Q: What does r²SCAN give for an H atom (of a hydroxyl; nearest O at 0.992 and 1.70 Å; its O has Ga at 1.96 Å (which has 5 O), Ga at 2.05 Å (6 O), Ga at 2.14 Å (5 O)) at interstitial H (charge +1; as a hydroxyl; nearest metals Ga at 2.4 Å, Ga at 2.4 Å, Ga at 2.5 Å, Ga at 2.5 Å and Ga at 2.6 Å) in amorphous Ga2O3 (remark: such values missed their lab check, which had only other elements; a learned potential made the glass)?
A: The ²H quadrupolar coupling constant (C_Q) is 0.207 MHz and the electric field gradient asymmetry parameter is 0.03.

Q: What does HSE06//r2SCAN+rVV10 give for the reaction OH(surface) + 1/2 Br2(g) → Br(surface) + 1/2 O2(g) + 1/2 H2(g) on MgO(111) (hydroxylated, initial bridging OH: 13.1 nm⁻², OH replaced by Br: 13.1 nm⁻²) (surface unit cell of 0.92 nm²) (remark: not checked against measurements; a rebuilt layer, which a real surface needn't reach)?
A: The coverage-averaged reaction energy, 0 → this coverage is 2.38 eV.

Task: estimate the ωB97M-V/SMD//B3LYP-D4 result for the third transition state in the aqueous cleavage of the Si-O bond of SiF3-OAl(OH)3⁻ (a cluster model of a silicate of Al) by F⁻ (3 further explicit waters, etchant at 1 mol/L, associative path; at this point: 2 H transfers) (remark: continuum solvation is poor at so high a charge).
Answer: Wiberg index of the scissile Si–O bond to the leaving group 0.54, charge of the central Si in Knizia's intrinsic atomic orbital scheme 1.97 e and IAO charge on the leaving O -0.96 e

Q: What does TASK give for O interstitial near the amorphous Al2O3/amorphous InGaZnO4 interface (4.1 Å into the amorphous InGaZnO4 from interface 2, bonded to 1 Ga + 1 O + 1 Zn at charge 0, bonded to 1 Al + 2 In + 1 Zn at charge -2) (remark: one site in one model; shallow levels aren't counted; includes a wider rearrangement of the stack; its depth differs with its charge)?
A: The stable charge state at the a-InGaZnO4 VBM is 0.00 e and the stable charge state at the CBM of amorphous InGaZnO4 is -2 e.

Task: estimate the PW6B95-D3(BJ)//ωB97X-D3(BJ) result for the gas-phase protolysis MgCp2 + HI → MgCpI + CpH.
Answer: enthalpy change from reactants to products at 298 K -45.7 kJ/mol

Task: estimate the r2SCAN on r2SCAN+rVV10 geometries result for a surface Si atom (bonded to 3 Si, and to O of the adsorbate; 0.2 Å above the adsorbate-free surface's top heavy atom) beside reacted acetic acid (inserted into a surface Si-Si bond) on clean Si(111)-(2×2) adatom–rest-atom surface (adsorbed at a surface density of 0.65 × 10¹⁴ per cm²) (remark: the real surface's full reconstruction is left out; other products may be lower).
Answer: ground-state Bader charge of Si 0.95 e and Bader charge of Si with the core hole (hole charge included) 0.39 e

Task: estimate the PBEsol result for vacancy-compensated Lu-doped Hf0.5Zr0.5O2 in the antipolar Pbca structure, 6.25% Lu on cation sites, 1.56% V_O on O sites (ε_xx = ε_yy = 0% referred to the polar phase's (001) plane, this phase's own lowest-energy orientation, one SQS realization, Hf15Zr15Lu2O63) (remark: not checked against measurements).
Answer: theoretical bandgap energy (counting any defect levels) 3.5 eV

Q: What does PBEsol on HSE06 geometries give for the Ta–La complex (Ta_Hf–La_Hf) in monoclinic HfO2 in #14 (charge +1, spin 1/2, about C1 symmetry, nucleus: Hf with 7 O at 2.02 to 2.23 Å, 3.12 Å from the atom with the most spin)?
A: The net unpaired spin inside the atomic Voronoi polyhedron is -0.003 electrons.